Simulation summary

Si(100)-(2×1), with one H on each dimer atom, after replacing 5.1 H per nm² by I, removal of one surface atom as SiI2(g), 1.18 nm² cell / r²SCAN+rVV10 (remark: not checked against measurements; an upper bound) / lowest removal energy found among the sites, with any ligands supplied by the surface 5.82 eV
Al3/W(110), lowest-energy structure found, unreacted with the surface / PBEsol (remark: the same calculation in r2SCAN+rVV10 missed its lab check; a cluster changed between flat and heaped in this method) / −E_form per atom of the adsorbed cluster, relative to isolated adatoms (positive = stable) 0.27 eV / E_(N−1) + E1 − EN (adsorbed clusters and isolated adatom) 0.42 eV / excess energy per atom relative to the bulk metal -0.69 eV / average energy per atom needed to remove all atoms of the cluster from the surface to vacuum as free atoms 4.50 eV
the aqueous cleavage of the Si-C bond of Si(OH)3-CH2CH2SiH3 (a cluster model of SiC or SiCO) by acid hydrolysis with H3O⁺, 3 further explicit waters, etchant at 1 mol/L, dissociative path / ωB97M-V/SMD//B3LYP-D4 (remark: this method missed its lab check; probably too high, as the hydronium must stay beside the bond) / gas-phase ΔEel part of the activation Gibbs energy at 25 °C 116.4 kJ/mol / ΔΔG‡_solv (continuum model, 25 °C) 24.5 kJ/mol / ZPE contribution to ΔG‡ at 25 °C -5.0 kJ/mol / thermal enthalpy contribution to the Gibbs free energy of activation at 25 °C 0.1 kJ/mol / -TΔS term in the Gibbs free energy barrier at 25 °C 52.9 kJ/mol
bare Cu(111), reaction Et2S → C2H5S* + C2H5* (Et2S = diethyl sulfide), 0.88 nm² cell / r²SCAN+rVV10 (remark: not checked against measurements) / ΔEr for forming the adsorbed products from the non-interacting reactants, with the surface annealed -1.25 eV
Cu in place of one Pd atom in the top plane of the Pd(100) surface / RPBE on rescaled rev-vdW-DF2 geometries (remark: the same calculation in rev-vdW-DF2 missed its lab check on pure metals) / ΔE_sub (Cu from Cu(s), Pd to Pd(s)) -0.15 eV / energy of the impurity at this site relative to the same kind of site 3.9 Å deep (negative means more stable here) 0.13 eV
NH₂/NH-terminated amorphous Si₃N₄ (4.3 NH₂/nm², 4.3 NH/nm²), reaction [C2F3O2]* + Ru(tmm)(CO)3 → [C2F3O2]Ru(tmm)(CO)2* + CO (Ru(tmm)(CO)3 = tricarbonyl(trimethylenemethane)ruthenium) at a full inhibitor layer of CF3COOH (bound by CF3COOH + NH2* → C2O2F3* + NH3; 3.4 per nm²), less one molecule per cell,, 1.16 nm² supercell, gas pressure 10 Pa / transition-state theory on r²SCAN+rVV10 (remark: not checked against measurements; an unconfirmed saddle; its edge-sharing tetrahedra may be unusually reactive; one patch of a glass that a learned potential made; the separated products may be too high; the slab has a lower form; with estimated vibrations) / log10 of the net rate per site in s⁻¹ at 150 °C, ignoring competing reactions -14.4 / log10 of the net rate per site in s⁻¹ at 250 °C, ignoring competing reactions -11.7 / log10 of the net rate per site in s⁻¹ at 350 °C, ignoring competing reactions -9.8
anatase TiO2 with 1 Zr for Ti in 8 formula units, (001) film at -2% biaxial strain, space group P2, the ideal anatase cell's axes a ≤ b / PBEsol (remark: not checked against measurements; its symmetry isn't settled; includes local shifts around the defects) / mean Ti polar displacement along the a axis 0.001 Å / average b-axis polar displacement of titanium atoms 0.001 Å / mean Ti polar displacement ⟨uc⟩ 0.000 Å / ionic polarisation using formal charges 0.1 μC cm⁻²
gas-phase reaction ZrCp(NH2)3 → ZrCp(NH2)2 + NH2 / a collision-limit estimate on ωB97M-V//PBE0-D3(BJ) (remark: not checked against measurements) / log10 of the upper limit to the high-pressure-limit rate constant (s⁻¹) at 200 °C -24.8 / log10 of the upper limit to the high-pressure-limit rate constant (s⁻¹) at 300 °C -17.2 / log10 of the upper limit to the high-pressure-limit rate constant (s⁻¹) at 400 °C -12.0
wurtzite ZnO with 16.7% Mg on the cation sublattice, (0001) growth plane, -3% biaxial strain, disorder represented by a single quasi-random Zn₄₀Mg₈O₄₈ supercell / PBEsol (remark: not checked against measurements) / a-axis lattice constant 3.139 Å / unit-cell dimension along the c axis 5.352 Å
α-quartz SiO2 (P3221), interstitial N, net spin 0 μB at charge -1 and 1 μB at charge -2, in a metastable form at charge -1 / r²SCAN (remark: a lower electronic state was found; one charge is never the lowest (negative U); from an extrapolated curve; such values missed their lab check) / structural relaxation energy of the q = -2 state from the atomic positions of the q = -1 state 4.73 eV
amorphous InGaZnO₄ with a low mass density of 5.53 g cm⁻³, O atom (neighbours Zn at 1.95 Å (which has 5 O), Zn at 1.99 Å (4 O), Zn at 2.15 Å (4 O), In at 2.15 Å (6 O); 3.72 Å from the defect) at an O vacancy holding one H (charge -1; as H on metal; the missing O was bonded to 1 In, 1 Ga and 2 Zn; nearest metals Ga at 1.9 Å, Zn at 2.0 Å, In at 2.2 Å, Zn at 2.7 Å and Ga at 3.5 Å) / r²SCAN (remark: such values missed their lab check; a learned potential made the glass; it may ionize in a larger cell; metals trap two of the electrons, and in HSE06 such forms are almost never as stable as charge +1; the sign means little, as η is near 1) / C_Q(¹⁷O) 1.78 MHz / ηQ 0.82
wurtzite GaN with Mg on 16.7% of the cation sites and Ta on 8.33% of the cation sites, stress-free, one quasi-random Ga36Mg8Ta4N48 cell / HSE06 (remark: the same calculation in r2SCAN+rVV10 missed its lab check) / basal-plane high-frequency permittivity ε∞,11, 3 ∥ c 5.16 / high-frequency dielectric constant parallel to the c axis 5.30
coherent, periodic (110) multilayer of perovskite-phase SrTiO₃ and LaAlO₃, 1 and 1 cation planes in turn, stress-free, space group Pmma, pseudocubic axes a ≤ b / PBEsol (remark: the same calculation in PBEsol on the r2SCAN+rVV10 structure missed its lab check; its symmetry isn't settled) / a-axis high-frequency permittivity ε∞ 5.23 / optical dielectric constant along the b axis 5.23 / high-frequency dielectric constant along c 5.34
CH(a) → C(a) + H(a) step on a CoSi₂(111) slab with Si termination / r²SCAN+rVV10//rev-vdW-DF2 (remark: not checked against measurements; the surface itself rearranges) / reaction energy with each species adsorbed separately 0.60 eV
T-phase (P4mm) BaTiO₃ (001) layer between two grounded Pt (001) contacts, 17 cation layers, BaO-terminated, -1% biaxial strain, fcc Pt strained to match the film, abrupt interfaces, single domain / PBEsol on r²SCAN+rVV10 geometries (remark: the same calculation in r2SCAN+rVV10 missed its lab check; includes any change in the interface's bonding) / ΔφBn on switching P from pointing toward the electrode to pointing away from it -0.42 eV
bixbyite yttrium oxide, interstitial Au, under the most favourable growth conditions for the dopant, Δμ_Au = 0 eV relative to the elemental phase / r²SCAN with HSE06 band edges (remark: a lower state may be missing; not checked against measurements) / formation energy E_f of the defect with charge +2 for a Fermi level at the top of the valence band 0.46 eV / formation energy E_f of the defect with charge +1 for a Fermi level at the top of the valence band 1.62 eV / formation energy E_f of the defect with charge 0 for a Fermi level at the top of the valence band 5.64 eV / formation energy with the Fermi level at midgap 4.45 eV
oxidation of the Ga–N bond in the GaN cluster model Ga(OH)₂(H₂O)-NH₂ by H₂O₂ in aqueous solution, with 3 extra water molecules treated explicitly, 1 mol L⁻¹ etchant, oxidation via a multistep mechanism / ωB97M-V/SMD//B3LYP-D4 (remark: this method missed its lab check; probably too high, as this functional overestimates saddles with a long O-O bond; includes the metal's uptake of water; the metal may hold too few waters) / G(TS2) − G(separated reactants) at 25 °C (TS2: N–O formation, Ga–N and O–O cleavage, H transfer) 162.2 kJ/mol
non-crystalline In-Ga oxide of metal composition In:Ga = 1:1, Ga atom (bonded to 4 O; 3.84 Å from the defect) at interstitial H (charge -1; as H on metal; nearest metals In at 1.9 Å, In at 2.3 Å, In at 2.7 Å, In at 3.2 Å and Ga at 3.4 Å) / LAK on r²SCAN geometries (remark: such values missed their lab check; a learned potential made the glass; usually not the lowest form at this charge) / NQCC C_Q for Ga-71 15.5 MHz
gas-phase reaction CH3CH(OH)CH2NCH2 → CH3CH(CH2)OH + CH2N / a collision-limit estimate on CCSD(T)//PBE0-D3(BJ) with Lindemann falloff (remark: not checked against measurements) / upper-limit log10 k (k in s⁻¹) at 300 °C with 100 Pa of N₂ as bath gas -8.7
gas-phase dissociative electron attachment e⁻ + RuCpCl → RuCp + Cl⁻ / PBE0-D3(BJ)//ωB97X-D3(BJ) (remark: not checked against measurements) / thermochemical threshold at 0 K 1.37 eV
titanium monosilicide (TiSi) (Pnma, orthorhombic), (101) surface, outer planes as cut: Si/TiSi/Ti/Ti at depths of 0.0/0.4/1.4/1.8 Å, axes: 6.5 × 3.6 × 5.0 Å / rev-vdW-DF2 (remark: not checked against measurements) / WF 4.82 eV
ionizing electron–Ni(CO)₃(NH₃) collision in the gas phase that yields the Ni(CO)₂(NH₃) cation, a neutral CO fragment and 2 free electrons / r²SCAN-D4//ωB97X-D3(BJ) (remark: not checked against measurements; the double hybrid and the other functionals disagree) / thermochemical threshold at 0 K 8.65 eV
Cu at the bcc Mo Σ13 (431)[-111] symmetric tilt boundary, solute at its minimum-energy site, area per solute 1.01 nm² / r²SCAN / d_min(Cu-Mo) at the Cu solute 2.48 Å / QTAIM charge of the Cu solute -0.59 e / copper solute atomic volume from Voronoi analysis 15.1 Å3
the reaction Ti(NH3)Br4* → Ti(HBr)(NH2)Br3* on N/Ti-terminated TiN(100) / RPBE//rev-vdW-DF2 (remark: further bonds break past the saddle) / forward barrier Ea,fwd, referenced to the adsorbed reactant 1.45 eV
gas-phase reaction GaCl2(OPh) → GaCl2 + OPh / CCSD(T)//PBE0-D3(BJ) (remark: not checked against measurements) / BDE at 298 K 297.3 kJ/mol
H-covered 4H-SiC(000-1) with bilayer steps, apart from the reacting sites, reaction SiCl4(g) → SiCl3* + Cl* (dissociative adsorption; SiCl3 goes to the C atom and Cl to the Si atom) at an atom of a step's edge and a top atom bonded to it (bare Si and bare C), lateral cell area of 2.62 nm² / r²SCAN+rVV10 / Bader net atomic charge on the reacting C atom, transition state -2.75 e / Bader net atomic charge on the reacting Cl atom, transition state -0.76 e
HfO₂ (polar orthorhombic, Pca2_1) co-doped with La on 3.12% and Sc on 3.12% of cation sites, with charge-compensating vacancies on 1.56% of the O sublattice, fully relaxed Hf₃₀LaScO₆₃ supercell, one special quasi-random structure / r²SCAN+rVV10 / effective coordination number (ECN) of La 6.3 / average bond distance of La to its bonded neighbors 2.394 Å / effective coordination number (ECN) of Hf 6.7 / average bond distance of Hf to its bonded neighbors 2.128 Å / effective coordination number (ECN) of Sc 6.7 / average bond distance of Sc to its bonded neighbors 2.166 Å
HfZrO4 (Pc), Rh on Hf's site, an ordered alloy, in its lowest form at each charge / DD-r²SCAN (remark: the supercell may bias an open shell's anisotropy; not checked against measurements) / slope of the defect formation energy versus biaxial strain in the (001) plane (tensile positive) for charge state 0 11 meV/% / strain derivative of the defect formation energy under uniaxial tension along [100], charge state 0 -22 meV/%
ionizing electron–Ru(CO)₂(NH₃) collision in the gas phase that yields the Ru(CO)₂ cation, a neutral NH₃ fragment and 2 free electrons / r²SCAN-D4//ωB97X-D3(BJ) (remark: not checked against measurements) / thermochemical threshold at 0 K 9.06 eV
ScNi2Ga (Fm-3m) / r²SCAN (remark: not checked against measurements) / total Fermi surface area, summed over both spins 35.1 Å⁻² / average Fermi velocity 5.16 ×10⁵ m/s / g(EF), electronic density of states per atom at the Fermi level 0.577 states/(eV atom)
gaseous SF2Cl, name: chlorodifluorosulfur / ωB97M-V//ωB97X-D3(BJ) / S 3p AO contribution to the excess-electron MO (optimized anion) 65 % / Cl 3p AO contribution to the excess-electron MO (optimized anion) 20 % / F 2p AO contribution to the excess-electron MO (optimized anion) 14 % / root-mean-square orbital radius r_rms of the excess electron (relaxed anion) 1.7 Å
interstitial H in a non-crystalline In-Ga-Zn mixed oxide (In:Ga:Zn = 1:3:6 by moles of metal), sample #2, 154 atoms / DD-PBE0 + transition-state theory with r²SCAN prefactors (remark: a learned potential made the glass; the activation energy is too high, to judge by measurements) / log10 of the effective defect diffusivity in cm²/s at 100 °C, Fermi level at the conduction band minimum, including trapping at charge -1 -19.1 / log10 of the effective defect diffusivity in cm²/s at 200 °C, Fermi level at the conduction band minimum, including trapping at charge -1 -15.2 / log10 of the effective defect diffusivity in cm²/s at 300 °C, Fermi level at the conduction band minimum, including trapping at charge -1 -12.7 / log10 of the effective defect diffusivity in cm²/s at 400 °C, Fermi level at the conduction band minimum, including trapping at charge -1 -11.0